{"compound": "dinickel boride", "space_group": "I4/mcm, No. 140", "system": "at the r2SCAN equilibrium geometry", "method": "r2SCAN meta-GGA", "mean Fermi velocity [×10⁵ m/s]": 4.06}
{"compound": "amorphous TiO2 with 4.1×10¹⁴ OH/cm²", "system": "reaction O-[C4H12NSi]* + MoO2Cl2 → O-MoOCl2(O[C4H12NSi])* at a full inhibitor layer of bis(dimethylamino)dimethylsilane (bound by SiMe2(NMe2)2 + H* → SiC4H12N* + C2H7N; 2.0 per nm²), less one molecule per cell,, cell footprint 1.46 nm², gas pressure set to 10 Pa", "method": "transition-state theory on r2SCAN+rVV10", "remark": "not checked against measurements; one patch of a glass that a learned potential made; the product can fall back, so it assumes a further step that takes 1 s; with estimated vibrations", "log10 of the net rate per site in s⁻¹, ignoring competing reactions (250 °C)": -2.9, "log10 of the net rate per site in s⁻¹, ignoring competing reactions (400 °C)": -5.5, "log10 of the net rate per site in s⁻¹, ignoring competing reactions (550 °C)": -7.2}
{"compound": "gas-phase dissociative electron attachment e⁻ + SiCl2(NHtBu) → SiCl(NHtBu)⁻ + Cl", "method": "r2SCAN-D4//ωB97X-D3(BJ)", "remark": "not checked against measurements", "thermochemical threshold energy at 0 K [eV]": 2.62}
{"compound": "wurtzite-type Al0.75Sc0.25N substituted with beryllium on 12.5% of the cation sites and compensating nitrogen vacancies on 4.17% of the nitrogen sites", "system": "stress-free, Al30Sc12Be6N46 SQS supercell, one configuration", "method": "r2SCAN+rVV10", "mean Bader charge of Al [e]": 2.49, "mean Bader charge of Be [e]": 1.72, "mean Bader charge of Sc [e]": 1.89, "mean Bader charge of N [e]": -2.34}
{"compound": "an isolated pair of neutral Ru and Re atoms", "system": "lowest electronic state found, head-on collision, by centre-of-mass energy", "method": "scalar-relativistic LDA", "remark": "not checked against measurements; lacks spin-orbit coupling, which matters here", "distance of closest approach (at 1 eV) [Å]": 1.614, "distance of closest approach (at 3 eV) [Å]": 1.577, "distance of closest approach (at 10 eV) [Å]": 1.490, "distance of closest approach (at 30 eV) [Å]": 1.353, "distance of closest approach (at 100 eV) [Å]": 1.151}
{"compound": "wurtzite zinc oxide", "system": "C incorporated on the O sublattice, charge -1, Cs symmetry, local vibrational mode: the highest of 3, mainly a stretch of Zn-C", "method": "r2SCAN meta-GGA", "remark": "its lab check passed, but had no case like this", "harmonic wavenumber [cm-1]": 633, "harmonic wavenumber (¹³C in place of ¹²C at the defect's C) [cm-1]": 613}
{"compound": "NH on the hydroxylated (-111) facet of monoclinic-phase ZrO2 bearing 4.5 bridging OH nm⁻²", "system": "non-dissociative adsorption, θ = 0.75 nm⁻²", "method": "RPBE-D3//r2SCAN+rVV10", "remark": "not checked against measurements", "adsorption energy (negative if bound) [eV]": -1.94}
{"compound": "amorphous mixed oxide of indium, gallium and zinc in the atomic proportions 2:3:1", "system": "In atom (bonded to 5 O; 2.88 Å from the defect) at an O vacancy holding two H (charge +2; as one H on metal and a hydroxyl; the missing O was bonded to 2 In, 1 Ga and 1 Zn; nearest metals Ga at 1.8 Å, In at 2.2 Å, Zn at 2.5 Å, In at 2.5 Å and In at 3.6 Å)", "method": "LAK on r2SCAN geometries", "remark": "such values missed their lab check, which had only other elements; a learned potential made the glass; the sign means little, as η is near 1", "quadrupole coupling C_Q of ¹¹⁵In [MHz]": -74}
{"compound": "reaction Ru(PhEt)(chd)* → Ru(PhEt)* + chd* on Ru(0001) precovered with 5.0 O per nm²", "system": "1.59 nm² cell, PhEt: ethylbenzene, chd: 1,3-cyclohexadiene", "method": "harmonic transition-state theory on RPBE//rev-vdW-DF2", "remark": "DFT didn't follow the whole path; may be too fast, as any rise to the separated fragments isn't counted; the reactant is unbound in this method, so this means little", "log10 of the forward rate constant in s⁻¹ (200 °C)": -31.0, "log10 of the forward rate constant in s⁻¹ (300 °C)": -23.1, "log10 of the forward rate constant in s⁻¹ (400 °C)": -17.5}
{"compound": "W(110) with a (2×1) array of threefold-coordinated O adatoms at a coverage of 0.5 ML", "system": "reaction Hf(NEtMe)4 → Hf(NEtMe)3* + NEtMe* (Hf(NEtMe)4 = tetrakis(ethylmethylamido)hafnium), in-plane cell area 1.13 nm²", "method": "r2SCAN+rVV10", "remark": "crowded by its periodic images", "Hf-N distance at the transition state (a bond that the reaction breaks) [Å]": 2.65, "lower bound on the transition state's imaginary frequency [cm-1]": 100}
{"compound": "RhCl(CO)2 + CH3CH(CH3)OH → Rh(CH3CH(CH3)O)(CO)2 + HCl (protonolysis, gas phase)", "method": "transition-state theory with Eckart tunneling on ωB97M-V//ωB97X-D3(BJ)", "remark": "this method missed its lab check on rates", "log10 of the reaction probability per collision (100 °C, high-pressure limit)": -10.1, "log10 of the reaction probability per collision (200 °C, high-pressure limit)": -9.4, "log10 of the reaction probability per collision (300 °C, high-pressure limit)": -8.9, "log10 of the reaction probability per collision (400 °C, high-pressure limit)": -8.6}
{"compound": "CHCCHO* → HCO* + CHC* on Co(0001)", "method": "optB88-vdW//rev-vdW-DF2", "remark": "not checked against measurements", "reaction energy (each species adsorbed separately) [eV]": 0.35}
{"compound": "electron attachment to an isolated CF3OCH3 molecule with dissociation into neutral CF3 and the OCH3⁻ anion", "system": "parent molecule: methyl trifluoromethyl ether", "method": "PBE0-D3(BJ)//ωB97X-D3(BJ)", "remark": "not checked against measurements", "thermochemical threshold energy at 0 K [eV]": 2.83}
{"compound": "amorphous In-Ga oxide (In:Ga = 1:1)", "system": "Ga atom (neighbours O at 1.82, 1.85, 1.86 and 1.87 Å; nearest metal Ga at 3.05 Å; 4.58 Å from the defect) at an O vacancy (charge +1; the missing O was bonded to 3 Ga; nearest metals Ga at 1.8 Å, Ga at 2.0 Å, Ga at 2.5 Å, In at 3.4 Å and Ga at 3.9 Å)", "method": "HSE06 on r2SCAN geometries", "remark": "not checked against measurements; a learned potential made the glass; it may ionize in a larger cell; this method's Ga and In couplings were 30 to 70% too small in two measured radicals; the isotropic part lacks core polarization; this form is never the stable one in HSE06", "isotropic ⁶⁹Ga hyperfine coupling [MHz]": 121, "principal ⁶⁹Ga hyperfine value (smallest in size) [MHz]": 117, "principal ⁶⁹Ga hyperfine value (middle in size) [MHz]": 118, "principal ⁶⁹Ga hyperfine value (largest in size) [MHz]": 128}
{"compound": "α-gallium oxide", "space_group": "R-3c, No. 167", "system": "Cu interstitial", "method": "r2SCAN with HSE06 band edges + a hydrogenic model with r2SCAN's band mass", "remark": "a lower state may be missing; less sure for a partly filled d or f shell; the host's gap may be too narrow", "transition level above valence band (+1/0) [eV]": 4.62, "transition level below conduction band (+1/0) [eV]": 0.02}
{"compound": "reaction Ni(CH3NC(CH3)NCH2)* → Ni* + CH3NC(CH3)NCH2* on Ni-terminated δ-Ni2Si(100) (axes b < a < c)", "method": "RPBE//rev-vdW-DF2", "remark": "this method puts whole depositions too far uphill", "reaction energy (each species adsorbed separately) [eV]": -0.07}
{"compound": "aqueous [TiF3(OH)(H2O)2]", "system": "distorted octahedral, singlet", "method": "B3LYP-D4/C-PCM with no outer waters", "highest harmonic wavenumber [cm-1]": 3829}
{"compound": "Cl/Ge(001)-(2×1)", "system": "reaction SiH4(g) + Cl* → SiH3* + HCl(g) (exchange with a surface group; the two bonds swap partners) at a surface Ge atom, in-plane supercell area 2.56 nm²", "method": "rev-vdW-DF2//r2SCAN+rVV10", "remark": "not checked against measurements", "adsorption energy before reaction (negative if bound) [eV]": -0.10, "reaction energy (from the separated reactants to the separated products) [eV]": 0.15, "reaction energy (from the separated reactants to the adsorbed products, before desorption) [eV]": 0.07, "desorption energy of the gaseous product [eV]": 0.08}
{"compound": "the gas-phase dissociation GeCl3(Me-amd) → GeCl3 + Me-amd", "system": "Me-amd: N,N'-dimethylacetamidinato", "method": "r2SCAN-D4//ωB97X-D3(BJ)", "remark": "not checked against measurements", "bond dissociation energy at 0 K [eV]": 3.05}
{"compound": "fluorinated rutile SnO2(110), with 4.7 terminal F and 4.7 bridging F per nm²", "system": "band of the Sn-F stretch of F bonded to Sn (6 modes per cell), 1.3 nm² cell", "method": "DFT (PBEsol)", "remark": "not checked against measurements; rough, from few k-points", "infrared intensity (per cell, summed over both in-plane directions) [km/mol]": 0.0}
{"compound": "gaseous SeO2Cl2", "system": "name: dichlorodioxoselenium", "method": "binary-encounter-Bethe (BEB) theory on Hartree-Fock orbitals with an ωB97M-V threshold", "remark": "not checked against measurements", "peak total electron-impact ionization cross section [Å²]": 11.0, "electron energy at the peak of the ionization cross section [eV]": 84}
{"compound": "Ta", "space_group": "Im-3m", "system": "H migration by the interstitial mechanism", "method": "r2SCAN meta-GGA", "remark": "this method missed its lab check on activation energies", "migration barrier for diffusion in three dimensions (without zero-point energy) [eV]": 0.19, "migration barrier for diffusion in three dimensions (with zero-point energy) [eV]": 0.15}
{"compound": "the gas-phase dissociative ionization e⁻ + AlCl2 → AlCl + Cl⁺ + 2 e⁻", "method": "PBE0-D3(BJ)//ωB97X-D3(BJ)", "remark": "not checked against measurements", "thermochemical threshold energy at 0 K [eV]": 16.08}
{"compound": "R-stacked WS2(top)/MoS2(bottom) bilayer in the AbA CaC registry", "system": "registry given bottom first, anions in caps, strained to a shared lattice constant a, symmetric dual-gate FET doping, electronic T = 300 K, frozen ions", "method": "DFT-LDA", "remark": "not checked against measurements; rough if the carriers fill a light pocket", "Fermi level minus the valence band maximum with 3×10¹³ holes per cm² [meV]": -75, "Fermi level minus the valence band maximum with 1×10¹³ holes per cm² [meV]": -12, "Fermi level minus the valence band maximum with 0.3×10¹³ holes per cm² [meV]": 29, "Fermi level minus the conduction band minimum with 0.3×10¹³ electrons per cm² [meV]": -77, "Fermi level minus the conduction band minimum with 1×10¹³ electrons per cm² [meV]": -44, "Fermi level minus the conduction band minimum with 3×10¹³ electrons per cm² [meV]": -10}
{"compound": "aqueous reaction H3PO4 + In(OH)2(OIn(OH)2(H2O))(H2O) → P(O)(OH)2(OIn(OH)2(H2O)) + In(OH)3(H2O)", "system": "non-ionized species at 1 mol·L⁻¹ in pure water, solvent not modeled explicitly", "method": "PBE0-D3(BJ)/SMD//B3LYP-D4", "remark": "checked against only a few measurements", "Gibbs energy of reaction at 25 °C [kJ/mol]": -11.2}
{"compound": "diamond cubic silicon", "space_group": "Fd-3m, No. 227", "system": "In substitutional adjacent to the F interstitial, charge 0, C1 but nearly Cs symmetry, local vibrational mode: the only one, mainly a stretch of Si-F", "method": "HSE06 at r2SCAN's lattice", "harmonic wavenumber (64-site cell, one k-point) [cm-1]": 761}
{"compound": "a-InGaZnO4 obtained at a quenching rate of 270 K ps⁻¹", "system": "O atom (bonded to 2 In, 1 Ga and 1 Zn at 2.02 to 2.15 Å), sample 3, generated by quenching, no defect introduced", "method": "LAK on r2SCAN geometries", "remark": "such values missed their lab check; a learned potential made the glass", "quadrupole coupling C_Q of ¹⁷O [MHz]": -2.78}
{"compound": "reaction MoCl2* + H* → MoCl* + HCl* on Mo/Si-terminated tetragonal MoSi2(110)", "method": "harmonic transition-state theory on rev-vdW-DF2", "remark": "this method missed its lab check on barriers", "log10 of the forward rate constant in s⁻¹ (200 °C, per site at unit coverages)": -5.6, "log10 of the forward rate constant in s⁻¹ (300 °C, per site at unit coverages)": -2.2, "log10 of the forward rate constant in s⁻¹ (400 °C, per site at unit coverages)": 0.1, "log10 of the backward rate constant in s⁻¹ (300 °C, per site at unit coverages)": 12.8}
{"compound": "first intermediate (INT1) of H3PO4-promoted hydrolytic Si–N scission in the SiN_x model cluster Si(NH2)(OH)2-NH2 in water", "system": "3 further explicit waters, etchant at 1 mol/L, associative path; at this point: adduct", "method": "ωB97M-V/SMD//B3LYP-D4", "Si-N Wiberg bond order (bond to the leaving group)": 0.44, "intrinsic atomic orbital charge on the central Si [e]": 1.80, "intrinsic atomic orbital charge on the leaving N [e]": -0.76}
{"compound": "monolayer In2Se3 with the α-In2Se3-type structure", "system": "at -4% biaxial strain, in a form with sixfold metals and the middle anion moved along a lattice vector, on the polar form's lattice", "method": "DFT-LDA", "remark": "not checked against measurements", "energy relative to the polar form [meV per 5-atom cell]": -122.22}
{"compound": "the Σ37 (610)[001] symmetric tilt grain boundary in CsCl-type NiAl", "method": "r2SCAN meta-GGA", "shortest Al-Al distance [Å]": 2.56, "shortest Al-Ni distance [Å]": 2.38, "shortest Ni-Ni distance [Å]": 2.35}
{"compound": "4H-silicon carbide", "system": "P incorporated on the Si sublattice adjacent to a native C interstitial, 4H polytype, charge 0, spin 1/2, on the hexagonal site of Si, about Cs symmetry, nucleus: Si with 4 C at 1.83 to 1.89 Å, 3.62 Å from the atom with the most spin, mean of 2 alike", "method": "HSE06 hybrid DFT", "net spin on the atom (in its Voronoi cell) [electrons]": 0.004, "net s spin on the atom (in its PAW sphere) [electrons]": 0.001, "net p spin on the atom (in its PAW sphere) [electrons]": 0.002}